* hydroxyl-covered monoclinic HfO₂(1̄11) with OH densities of 2.3 nm⁻² (terminal) and 2.3 nm⁻² (bridging), surface Hf atom (bonded to 6 O, and to Cl of the adsorbate; 1.8 Å below the adsorbate-free surface's top heavy atom; one of 3 alike) beside reacted ZrCl4 (split into Cl3Zr (on Hf and O) and Cl (on Hf)), at a coverage of 0.76/nm²: HSE06 ΔSCF on r²SCAN+rVV10 geometries (remark: its lab check passed, but had no case like this; its calibration, in a metal, may not carry over; other products may be lower; less sure for a transition metal in a compound) Hf 4f7/2 binding energy (referenced to the vacuum level of the adsorbate-free surface, calibrated to one measured line) 21.41 eV